First-principles data

DFT (PBEsol) gives a neutral Al vacancy in InGa₂AlO₆ in R3 (40-atom cell, from the pure elements) a defect formation enthalpy ΔHf of 12.74 eV.